According to hybrid DFT (HSE06), the (100) facet of SrAg2Bi2 (P4/nmm) (t_film = 4.7 Å) (remark: doubtful: it includes the strain energy of another functional's geometry) has a surface energy per unit area of 0.48 J/m2.

According to DFT (PBEsol), the (100) facet of Nb5V (C2/m) (t_film = 4.8 Å) has a surface energy per unit area of 2.40 J/m2.

At the hybrid DFT (HSE06) level, the (001) surface of TiNi4P2 (P42/mnm) (8.8 Å film) (remark: doubtful: it includes the strain energy of another functional's geometry) shows a surface energy per unit area of 2.04 J/m2.

At the N12 level, the (001) facet of Pd3AgZn (C2/m) (t_film = 21.1 Å) (remark: doubtful: it includes the strain energy of another functional's geometry) shows a surface energy per unit area of 1.38 J/m2.

According to DFT (r2SCAN), the (010) facet of BaSiTe3 (P-1) (t_film = 7.7 Å) has a surface energy per unit area of 0.22 J/m2.

According to vdW-DF-cx, the (100) facet of Y2Sc3GaN6 (C2/m) (t_film = 13.7 Å) (remark: doubtful: it includes the strain energy of another functional's geometry) has a surface energy per unit area of 1.21 J/m2.

At the MACE-MPA-0 (machine-learned potential) level, the (001) facet of TiVO4 (Pmma) (t_film = 9.4 Å) shows a surface energy per unit area of 1.10 J/m2.

According to rVV10, the (110) facet of Ba5Ga (P4/mmm) (t_film = 5.8 Å) has a surface energy per unit area of 0.42 J/m2.

At the r2SCAN+SOC level, the (100) facet of La3Cu (Imm2) (t_film = 7.2 Å) (remark: doubtful: it includes the strain energy of another functional's geometry) shows a surface energy per unit area of 0.89 J/m2.

According to DFT (PBEsol), the (100) facet of La2SbTe3 (P4/nmm) (t_film = 4.4 Å) has a surface energy per unit area of 0.63 J/m2.

According to DFT (r2SCAN), the (100) facet of Ti3Sn (I4/mmm) (t_film = 8.0 Å) has a surface energy per unit area of 1.73 J/m2.

According to DFT (PBEsol), the (110) facet of Rh2CuAl (Fm-3m) (t_film = 4.2 Å) has a surface energy per unit area of 2.23 J/m2.

According to DFT (PBEsol), the (010) facet of La4AuBr5 (C2/m) (t_film = 8.1 Å) has a surface energy per unit area of 0.58 J/m2.

At the hybrid DFT (HSE06) level, the (100) facet of Rb2MgCl2I2 (I4/mmm) (t_film = 7.6 Å) shows a surface energy per unit area of 0.18 J/m2.

According to vdW-DF3-opt2, the (100) facet of RuIn3 (P4_2/mnm) (t_film = 7.0 Å) (remark: doubtful: it includes the strain energy of another functional's geometry) has a surface energy per unit area of 1.46 J/m2.

At the N12 level, the (010) surface of Hg2ZnTe3 (Cc) (13.5 Å film) (remark: doubtful: it includes the strain energy of another functional's geometry) shows a surface energy per unit area of 0.13 J/m2.